When Sc3In3Ga2N8 (P2/m) (+2.4% biaxial strain in the (010) plane, other dimensions held) is calculated with DFT (r2SCAN), the mean in-plane stress, positive in tension is 10.28 GPa.
We ran hybrid DFT (HSE06) on ordered Si₀.₅Ge₀.₁₂₅Sn₀.₃₇₅ (R3m) (ε_biax = +2% in the (0001) plane) and found that its mean in-plane stress, positive in tension is 2.607 GPa.
We ran DFT (r2SCAN) on TeO3 (R-3c) (-3% biaxial strain in the (0001) plane) (remark: doubtful: two programs disagree under PBEsol) and found that its mean in-plane stress, positive in tension is -5.347 GPa.
We ran SCAN on Al₅Mn (P6̄2m) (ε_biax = +1.5% in the (0001) plane) and found that its mean in-plane stress, positive in tension is 4.131 GPa.